Calculated properties

Compound	Space group	Case	Method	Surface energy [J/m2]
orthorhombic Rb<sub>2</sub>Li<sub>2</sub>HfTe<sub>4</sub>	C222, no. 21	(110) slab	r2SCAN+rVV10	0.3
tetragonal BaZn<sub>2</sub>As<sub>2</sub>	-	(102) slab	r2SCAN+rVV10	0.7
Mg2ZnS3	Cmc21	(310) surface	DFT-r2SCAN	0.6
trigonal GaMoTe<sub>3</sub>	P3, no. 143	(0001) slab	r2SCAN+D4	0.1